formula, symmetry, case, theory, density of states within about 0.4 eV of the Fermi level [states/eV per atom]
orthorhombic Ag7Cu, Cmmm, "neutral point defect V_Cu, supercell size: 32 atoms", HSE06, 0.217